Formula	Symmetry	System	Theory	Remark	Result
a-InGaO (In:Ga = 1:1)	-	O atom (bonded to 3 In and 1 Ga; 2.80 Å from the defect) at an O vacancy (charge 0; the missing O was bonded to 2 In and 2 Ga; nearest metals Ga at 1.3 Å, In at 1.9 Å, In at 2.2 Å, Ga at 2.6 Å and Ga at 3.6 Å)	LAK on r²SCAN geometries	such values missed their lab check; a learned potential made the glass; the sign means little, as η is near 1	quadrupole coupling C_Q of ¹⁷O -1.81 MHz
HfF4(100)	-	reaction Hf(CH3CN)2* + 4 F* → Hf vacancy + HfF4(CH3CN)2(g) at a top Hf atom (originally bonded to 6 F), 1.52 nm² cell	rev-vdW-DF2//r²SCAN+rVV10	not checked against measurements; a state may be metastable	desorption energy of the etch product 3.87 eV
reaction Ni(tmeda)(C2H5)Cl* → Ni(tmeda)Cl* + C2H5* on Al-terminated Ni2Al3(10-11)	-	tmeda: tetramethylethylenediamine	optB88-vdW//rev-vdW-DF2	the same calculation in rev-vdW-DF2 missed its lab check; a bond is so stretched that an adsorbate may be little more than its pieces; a pose with a barely broken bond is lower	activation barrier from the adsorbed reactant 0.30 eV
β-Ga2O3	-	iridium-for-gallium substitution (IrGa), on the Ga site with 6 O neighbours at a mean 2.00 Å, net spin 1 μB at charge +1 and 0 μB at charge 0	HSE06 hybrid DFT	such values missed their lab check	emission width at 0 K (electron capture at charge +1) 0.52 eV
WCl6 adsorbed on Si-terminated tetragonal WSi2(112) precovered with 6.4 Cl per nm²	-	1.24 nm² cell	RPBE//rev-vdW-DF2	the same calculation in rev-vdW-DF2 missed its lab check on clean surfaces; the surface itself rearranges; it may split as it lands; a ligand has nearly left the adsorbed molecule; an adsorbed state may be short-lived; the layer has a lower arrangement that the search missed; may include a further rebuilding of the surface	change in adsorption energy from the clean surface (positive if weaker) 1.81 eV
C2H5(a) → CH3CH(a) + H(a) on RuAl(110)-Al/Ru	-	-	harmonic transition-state theory on r²SCAN+rVV10//rev-vdW-DF2	the same calculation in rev-vdW-DF2 missed its lab check on barriers; the slab's lower magnetic state isn't used	log10 of the forward rate constant in s⁻¹ (200 °C) 11.8; log10 of the forward rate constant in s⁻¹ (300 °C) 12.0; log10 of the forward rate constant in s⁻¹ (400 °C) 12.2; log10 of the backward rate constant in s⁻¹ (300 °C, per site at unit coverages) 7.6
ferroelectric orthorhombic HfO2	-	complex formed by a silicon-for-hafnium substitution and a titanium-for-hafnium substitution (SiHf–TiHf), charge -1, C1 symmetry	r2SCAN meta-GGA	-	mean distance from Si to 3 O neighbours (for the defect's Si, 96-site cell, one k-point) 1.781 Å; net spin moment 1 μB
orthorhombic Hf0.5Zr0.5O2(100) on amorphous SiO2	-	Hf atom (bonded to 6 O at 2.01 to 2.72 Å and 1 F at 2.11 Å; bonded to the added F; 0.8 Å into the orthorhombic Hf0.5Zr0.5O2 from the interface) at an O vacancy with added F (charge -1; 0.7 Å into the orthorhombic Hf0.5Zr0.5O2 from the interface) in a stack	r²SCAN ΔSCF on HSE06 geometries	atoms' shifts narrowly missed their lab check; one small model of the interface; the alloy is an ordered stand-in; the frozen core made Hf's shifts 21% too large in test molecules	core-level Hf 4f binding-energy shift (relative to the same atom without the defect) -0.42 eV
Si3N4 on the polar faces of GaN	-	N atom (bonded to 2 Si at 1.68 to 1.72 Å and 1 Ga at 1.91 Å; 2.7 Å from the defect's centre; 1.1 Å into the amorphous Si3N4 from the interface at the Ga face (0001) of GaN) at an N dangling bond (backed by two Si and one Ga) (charge -1; 1.2 Å into the amorphous Si3N4 from the interface at the Ga face (0001) of GaN) in a stack	HSE06 hybrid DFT	one small model of the interface	intrinsic-atomic-orbital (IAO) charge of N (ground state) -1.06 e
product complex of the gas-phase protolysis Ru(CH3)Cp(CO)2 + N2H4 → Ru(NH2NH)(CH3)(CO)2 + CpH	-	singlet	ωB97X-D3(BJ)	-	H-C distance (bond that the reaction forms) 1.10 Å; H-C Mayer bond order (bond that the reaction forms) 0.90
the gas-phase dissociative ionization e⁻ + SeMePh → SePh⁺ + CH3 + 2 e⁻	-	-	B2GP-PLYP-D3(BJ)//ωB97X-D3(BJ)	not checked against measurements	thermochemical threshold energy at 0 K 10.67 eV
sublimation 1/2 In2(C2H6NO)2(Et)4(s) → InC6H16NO(g) (C2H6NO has SMILES NCC[O-])	-	molecular crystal, space group P21/c, 2 formula units per primitive cell, hypothetical packing copied from the Al analogue	rev-vdW-DF2	this method missed its lab check on differences between like compounds; this functional's sublimation energies depend on the pseudopotentials	static sublimation energy (no vibrations) 132.5 kJ/mol; sublimation enthalpy at 298 K 128.4 kJ/mol
α-quartz SiO2	-	complex formed by a germanium-for-silicon substitution and the sodium interstitial (Ge_Si–Na_i), charge 0, spin 1/2, about C1 symmetry, nucleus: O with 1 Si at 1.60 Å, 1 Ge at 1.84 Å and 1 Na at 2.34 Å, 1.84 Å from the atom with the most spin	r²SCAN on HSE06 geometries	this charge is never the stable one; in a test radical the isotropic part was over 25% off the all-electron value	isotropic ¹⁷O hyperfine coupling a -21.5 MHz; axial ¹⁷O hyperfine coupling b (A∥ = a + 2b) -4.37 MHz
monoclinic ZrO2	-	scandium-for-zirconium substitution (ScZr), charge 0, spin 1/2, about C1 symmetry, nucleus: O with 2 Zr at 2.17 to 2.26 Å and 1 Sc at 2.20 Å, with the most spin	DD-PBE0 on HSE06 geometries	a lower, rearranged state exists	isotropic ¹⁷O hyperfine coupling a -40.1 MHz; axial ¹⁷O hyperfine coupling b (A∥ = a + 2b) -120 MHz; quadrupole coupling eQVzz/h of ¹⁷O -14.3 MHz; net spin on the atom (in its Voronoi cell) 0.817 electrons
Rh	Fm-3m	Sb in solid solution	r2SCAN meta-GGA	this method missed its lab check on differences between solutes	equilibrium activation energy of diffusion by vacancies, from its most stable site 3.38 eV
alpha-Al2O3	R-3c	complex formed by a calcium-for-aluminum substitution and a zinc-for-aluminum substitution (CaAl–ZnAl), in its lowest form at each charge	DD-r²SCAN	the pair may not be bound; not checked against measurements	relaxation volume (charge -2, Fermi level at the valence band top) 19.5 Å³; relaxation volume (charge -2, Fermi level at the conduction band bottom) 3.4 Å³; slope of the formation energy with tensile biaxial strain in the (001) plane (charge -2, Fermi level at the valence band top) -755 meV/%; slope of the formation energy with tensile strain under uniaxial stress along [100] (charge -2, Fermi level at the valence band top, minimum over orientations) -284 meV/%; slope of the formation energy with tensile strain under uniaxial stress along [100] (charge -2, Fermi level at the valence band top, maximum over orientations) -247 meV/%
LaF3(0001)	-	ligand transfer F* + AlCl2(CH3) → Cl* + AlFCl(CH3), which hands Cl to a top La atom (originally bonded to 9 F), 1.33 nm² cell	r²SCAN+rVV10	this method missed its lab check on barriers; a higher saddle may lie on the way; a lower path may exist; other bonds change too	activation barrier (from the adsorbed state) 0.85 eV; transition-state energy (relative to the separated reactants) -1.38 eV; reverse barrier (from the adsorbed products) 1.36 eV; overall barrier (largest rise from any state to a later one, desorption included) 2.40 eV
metal-ferroelectric-metal stack of (111)-oriented Pca2_1 Hf0.5Zr0.5O2 and Pt(111) electrodes at zero bias	-	6 cation planes thick, ordered alloy, fcc Pt strained to fit the film, abrupt single-domain model, polarization counted from cubic fluorite, with La in place of all the outermost cations and 1/2 O removed for each outermost cation at its top interface	RPBE on r²SCAN+rVV10 geometries	not checked against measurements; an electrode reconstructed	difference between the polarities in the two interfaces' mean electron barrier (polarized up minus down) -0.13 eV; energy difference between the polarities (polarized up minus down) -0.18 J/m²
gas-phase reaction LaCp2Et → LaCp2 + Et	-	-	a collision-limit estimate on ωB97M(2)//PBE0-D3(BJ)	not checked against measurements	log10 of an upper bound on the high-pressure rate constant in s⁻¹ (200 °C) -9.1; log10 of an upper bound on the high-pressure rate constant in s⁻¹ (300 °C) -4.2; log10 of an upper bound on the high-pressure rate constant in s⁻¹ (400 °C) -0.7
wurtzite GaN	P63mc	Fe on Ga's site next to interstitial F, net spin 3 μB at charge +1 and 4 μB at charge 0, in a metastable form at charge +1	r2SCAN meta-GGA	the same atoms are lower as another defect; the pair isn't bound at some charges; one charge would lose its carrier to a band; from an extrapolated curve; such barriers missed their lab check, and real ones can be far lower	classical capture barrier from the configuration-coordinate curves (electron capture at charge +1) 1.98 eV; Marcus capture barrier (hole capture at charge 0) 0.09 eV
(100)-oriented TiN with 8.4 × 10¹⁴ chlorine atoms/cm² added to its bare surface	-	recoil ejection of TiCl from the surface, kick along the outward normal to the group TiCl as a whole, which has 5 Ti-N bonds to the surface and whose Ti lies 2.21 Å below the highest atom, 0.71 nm² cell at 0 K, one trajectory after a recoil of 10.87 eV	r²SCAN molecular dynamics	-	force pulling the TiCl back (at 89.16 fs) 1.40 eV/Å; force pulling the TiCl back (at 105.13 fs) 1.90 eV/Å; force pulling the TiCl back (at 121.13 fs) 2.08 eV/Å; force pulling the TiCl back (at 140.78 fs) 1.62 eV/Å; force pulling the TiCl back (at 166.04 fs) 0.73 eV/Å; force pulling the TiCl back (at 194.11 fs) 0.33 eV/Å
a single Co adatom on Ru(0001) under 1.5% of biaxial compression	-	-	r²SCAN+rVV10	not checked against measurements	hopping diffusion barrier in the easiest direction 0.165 eV
bare (110)-oriented molybdenum surface	-	O atom (bonded to C and Ru) of intact adsorbed Ru(acac)3, coverage 0.65 per nm²	RPBE ΔSCF on r²SCAN+rVV10 geometries	not checked against measurements; partly dissociated, with a bond stretched by over 18%; at best metastable, as a reacted form is lower; a charge-transfer final state, so the main line may lie higher	core-level O 1s binding-energy shift (relative to O bonded to 2 H in gaseous H2O, after adding the adsorbate-free surface's work function) -4.06 eV
reaction TiF4* + Si* → TiF3* + SiF* on Si/Ti-terminated C54-TiSi2(131) (axes a < b < c)	-	-	optB88-vdW//rev-vdW-DF2	the same calculation in rev-vdW-DF2 missed its lab check	activation barrier from the separately adsorbed reactants 0.97 eV